Calculated properties

Calculations on the (0001) face of 2H-silver (film 9.4 angstroms in thickness) with RPBE yield a density of electronic states g(E) within roughly 0.2 eV on either side of the Fermi level of 0.291 states/eV per atom.

With DFT (PBE), we obtain for the (101) face of EuCo2Si2 (europium cobalt silicide) (I4/mmm) (film 7.3 angstroms in thickness) an average distance from each atom to its closest neighbor of 2.348 Å, a distance between the top and bottom atomic planes of the slab of 6.279 Å and a min. internuclear distance of 2.150 Å.

Calculations on Sr2HfZrO6 (strontium hafnium zirconium oxide) (I4/m) with MACE-MPA-0 (machine-learned potential) yield a volume of 14.2 Å³/atom.

With revPBE, we obtain for the (11-20) face of CoNiSi4 (cobalt nickel silicide) (R-3m) (film 7.6 angstroms in thickness) a work function Φ of 4.74 eV.

Calculations on an ultrathin sheet of Cu3Bi2 intermetallic (P-3m1) (layer count 2) with WC (remark: doubtful) yield a density of electronic states g(E) within roughly 0.2 eV on either side of the Fermi level of 0.396 states/eV per atom.

With HSE06@PBE, we obtain for the (010) face of CaMgF4 (calcium magnesium fluoride) (Cmmm) (film 3.6 angstroms in thickness) a calculated smallest valence-to-conduction band gap at the same k-point of 6.072 eV.

Calculations on ordered Cd0.5Hg0.5S (Pmn2_1) with DFT (r2SCAN) yield a volume of 25.8 Å³/atom.

Calculations on the (0001) face of alpha-alumina (R-3c) (film 4.4 angstroms in thickness) with DFT (PBE) yield an ionization energy of 5.54 eV.